crystal  symmetry  system  theory  remark  result
monoclinic CuCl3  No. 12  -  HSE06+D3(BJ)  not the ground state; without LO-TO splitting  highest-frequency Γ mode without LO–TO splitting 304 cm-1
orthorhombic FeMn2Mo3W3Nb3  No. 44  -  rVV10  -  net magnetic moment μ 0.07 μB/atom
Sc4TiVPd6  C2/m  -  DFT (LDA)  -  DOS within ~0.4 eV of E_F 0.956 states/eV per atom; spin polarization ratio near the Fermi energy 12.60 %; largest single-site spin moment (m_max) 2.563 μB
tetragonal AuNb7  No. 123  -  optPBE-vdW  -  DOS within ~0.2 eV of E_F 0.927 states/eV per atom; G_VRH 41.60 GPa; Hill-averaged Young's modulus 115.6 GPa; C11 236.9 GPa; C12 142.7 GPa; C13 136.8 GPa
tetragonal Al8NiNb2  No. 123  -  DFT-HSE06  -  C33 204.1 GPa; C44 79.40 GPa; isotropic Poisson ratio (VRH) 0.260; v_L (polycrystal) 7.127 km s⁻¹; isotropic aggregate V_S 4.060 km s⁻¹; Debye temperature (elastic) 539.6 K
orthorhombic Zn4SSe2Te  No. 25  -  WC  -  formation energy from the elements -0.55 eV/atom
cubic PtIrScMg  No. 216  -  SCAN+rVV10  -  formation energy from the elements -1.05 eV/atom
orthorhombic ordered In0.5Ga0.5P  No. 65  at 1.5 GPa  N12  -  frequency of the lowest Γ-point optical mode (negative values denote imaginary frequencies) 55.20 cm-1; mean electronic dielectric constant ε_∞ 9.088; static refractive index n(0) averaged over directions 3.015
trigonal SnSi5C6  No. 156  -  TASK  -  harmonic average of the effective mass of holes over crystal directions 0.585 mₑ
tetragonal TiScY  No. 107  constrained to the YScZr lattice  optB88-vdW  -  DOS within ~0.2 eV of E_F 1.873 states/eV per atom; Fermi-surface average of v_F 1.906 10⁵ m/s
RhPtZnGa  Pmmm  -  MS0  -  formation energy from the elements -0.64 eV/atom
trigonal InGeCrF6  No. 143  -1.5% strain applied along the [11-20] axis  DFT-HSE06  -  calculated energy band gap 3.50 eV
monoclinic Ba4PI5  No. 12  -  DFT (LDA)  doubtful  harmonic average of the effective mass of holes over crystal directions 2.987 mₑ
hexagonal NiTiAs  No. 194  constrained to the HfNiAs lattice  DFT-PBEsol  without LO-TO splitting  highest-frequency Γ mode without LO–TO splitting 335 cm-1
tetragonal AlNi2Mg  No. 123  -  DFT-HSE06  -  volume 12.8 Å³ per atom
rhombohedral cesium niobate (CsNbO3)  No. 160  -  DFT-PBEsol  -  calculated lowest direct bandgap 3.357 eV
monoclinic TiHf2Se4S2  No. 12  -  rev-vdW-DF2  doubtful: it includes the strain energy of another functional's geometry  formation energy from the elements -1.45 eV/atom
trigonal SnSiC  No. 164  +3% strain along the [1-100] axis, no transverse cell relaxation  SOGGA  -  calculated energy band gap 0.00 eV
graphite (carbon)  No. 194  +1.2% [11-20]/[0001] shear strain  DFT (LDA)  -  frequency of the lowest Γ-point optical mode (negative values denote imaginary frequencies) 45.08 cm-1
cubic AgLiPtSb  No. 216  -  SevenNet-0 (machine-learned potential)  -  formation energy from the elements -0.39 eV/atom
monoclinic Au3NaK2C6  No. 12  -  DFT-r2SCAN  -  electron effective mass m* 0.37 mₑ
triclinic Ga3AlIn2As6  No. 1  -  DFT-r2SCAN  -  formation energy from the elements -0.46 eV/atom
rhombohedral CsGeH3  No. 160  -  PET-OMAD-S (machine-learned potential)  without LO-TO splitting  highest-frequency Γ mode without LO–TO splitting 1687 cm-1
tetragonal PtZr4Ge  No. 97  -  r²SCAN+SOC  -  volume 20.2 Å³ per atom